DFT results

| Crystal | Symmetry | Functional | Remark | Result |
|---|---|---|---|---|
| Y₂RuPt | P4/mmm | r²SCAN | metallic, and in good metals electrons carry most of the heat | Pugh's ratio B/G 2.31; longitudinal wave velocity 4.46 km s⁻¹; transverse acoustic velocity 2.33 km s⁻¹; mean sound velocity vm 2.61 km s⁻¹; TD 285 K; κL,min 0.68 W m⁻¹ K⁻¹ |
| RbCaTaS₄ | P2₁/m | r2SCAN+rVV10 | - | energy separation ΔE to the next valence band 0.04 eV |